Formula & Space group & Theory & Remark & Highest Γ-point phonon frequency [cm^-1] \\
\hline
monoclinic KHS & P2_1/m, No. 11 & PBEsol & without LO-TO splitting & 2551 \\